First-principles data

Calculations on Zn15Ni13Co2O30(OH)2 [Cm] (element: Co, hole: whole) with r²SCAN+U, with a whole hole yield a Co K-edge first inflection point (r2SCAN+U) of 7722.6 eV, an energy of the first peak in the r2SCAN+U Co K-edge XANES of 7734.4 eV, a Co 1s X-ray absorption cross section at the lowest-energy peak from r²SCAN+U of 0.0613 Mb and an energy of the strongest Co K-edge peak in r2SCAN+U of 7734.4 eV.